With DFT-r2SCAN, we obtain for Zr at the (11-23)[1-100] symmetric tilt grain boundary in hcp Ru (substituting for Ru 1.7 Å from the boundary plane, one solute atom per 0.83 nm²) (remark: this method missed its lab check) a segregation energy relative to a substitutional site in bulk Ru (negative = favorable segregation) of -0.60 eV.